Simulation summary

Q: What does DFT (r2SCAN) give for Ti<sub>3</sub>Ru<sub>2</sub>Au [No. 123]?
A: The density of states within about 0.2 eV of the Fermi level is 0.736 states/eV per atom, the Drude plasma energy (mean over directions) is 4.061 eV, the Drude plasma energy (in the basal plane) is 4.367 eV, the Drude plasma energy (along c) is 3.364 eV, the resistivity times mean free path, ρλ (mean over directions) is 12.18 10⁻¹⁶ Ω m² and the resistivity times mean free path, ρλ (in the basal plane) is 11.03 10⁻¹⁶ Ω m².